First-principles data

With r²SCAN+rVV10, we obtain for WF6 adsorbate on GaN(0001) with H atop three out of four surface Ga atoms (molecular adsorbate, areal density 0.95 nm⁻²) (remark: the slab has an unscreened polarization field; a bond of the surface opens) a minimum F-Ga distance between adsorbate F and surface Ga of 2.05 Å, a minimum W-H distance between adsorbate W and surface H of 1.85 Å and a largest Δr(W–F) upon adsorption of 0.142 Å.